Q: What does GGA-PBEsol give for a (10-10)-oriented film of Ag2CrO2 (~10 Å thick, outermost Ag replaced by Au)?
A: The calculated band-gap energy is 0.00 eV.

Q: What does r²SCAN give for a (001)-oriented film of ScZr2Fe (approximately 8 Å thick, indexed in the unit cell of the ordered structure)?
A: The calculated band-gap energy is 0.00 eV.

Task: estimate the HSE12s result for the (100) surface plane of Mg2AgAlS4 (I-42m, tetragonal) (11.3 Å thin film).
Answer: calculated band-gap energy 2.55 eV

Task: estimate the HSE result for the (110) surface plane of NiCuZnAl (P4mm, tetragonal) (8.2 Å thin film).
Answer: calculated band-gap energy 0.00 eV

Q: What does r²SCAN give for the (100) surface plane of V8Mo (I4/mmm, tetragonal) (4.5 Å thin film)?
A: The calculated band-gap energy is 0.00 eV.

Task: estimate the LDA result for the (100) surface plane of HgP2 (Pna2_1, orthorhombic) (14.7 Å thin film).
Answer: calculated band-gap energy 1.35 eV

Q: What does LDA give for the (110) surface plane of IrCoGa2 (P4/mmm, tetragonal) (6.3 Å thin film)?
A: The calculated band-gap energy is 0.00 eV.

Q: What does HSE give for a (010)-oriented film of PdNiSn (≈9-Å-thick layer with the outermost Pd substituted by Au, indices in the ordered crystal's lattice basis)?
A: The calculated band-gap energy is 0.00 eV.

Task: estimate the HISS result for the (10-10) surface plane of NiPbF6 (R-3, rhombohedral) (4.5 Å thin film).
Answer: calculated band-gap energy 4.46 eV

Q: What does r2SCAN+rVV10 give for magnesium metavanadate (MgV2O6) (C2/c, monoclinic)?
A: The calculated band-gap energy is 3.22 eV.

Task: estimate the HSE12s result for the (10-10) surface plane of Ca2MgIn6 (P-3m1, trigonal) (11.1 Å thin film).
Answer: calculated band-gap energy 0.00 eV

Task: estimate the HSE result for the (100) surface plane of Nb8Ni (I4/mmm, tetragonal) (19.1 Å thin film).
Answer: calculated band-gap energy 0.00 eV

Task: estimate the HSEsol result for BaScAgSe3 (P2_1/m, monoclinic).
Answer: calculated band-gap energy 1.42 eV

Q: What does HSE give for a (11-20)-oriented film of BaLaPd2Ga2 (~9 Å thick, outermost Ga replaced by Pb)?
A: The calculated band-gap energy is 0.00 eV.

Q: What does HISS give for the (11-20) surface plane of SrTiSn3 (P6_3/mmc, hexagonal) (13.8 Å thin film)?
A: The calculated band-gap energy is 0.00 eV.

Q: What does HSE give for Mo2STe3 (Pmn2_1, orthorhombic)?
A: The calculated band-gap energy is 1.07 eV.